We ran r2SCAN+rVV10 on an In atom occupying a Ti lattice site (In_Ti) in L12 TiPt₃ (site fraction 1/8) and found that its D(E) averaged from about 0.4 eV below to about 0.4 eV above EF is 0.457 states/eV per atom. When the (100) facet of TaNb₆Ru₇ (No. 12) (9.2-Å-thick slab) is calculated with PET-OMat-S (machine-learned potential), the surface energy per unit area is 2.3 J m⁻². When the (100) facet of GaAlAsSb (No. 25) (14.6-Å-thick slab) is calculated with DFT-HSE06, the surface energy per unit area is 0.6 J m⁻². When a neutral Te interstitial in Ti2Pt2Se5Te3 (P3m1) (36-atom cell) is calculated with HSE06+D3(BJ), the net μ_spin per cell is 0.884 Bohr magnetons and the largest atomic spin magnetic moment is 0.889 Bohr magnetons. When the (001) surface of NbNiB2 (Pnma) (12.2 Å film) is calculated with DFT-r2SCAN, the surface energy per unit area is 3.1 J m⁻². When Hg₈STe₇ (No. 42) is calculated with r2SCAN+D4, the calculated energy gap between occupied and unoccupied states is 0.000 eV. When the (100) surface of Na2CdSnS4 (I-4) (9.7 Å film) is calculated with sX-LDA, the E_vac − E_CBM is 3.8 eV. We ran DFT-r2SCAN on CoRu₃Cu₂Al₆ (No. 107) and found that its formation energy per atom is -0.6 eV per atom.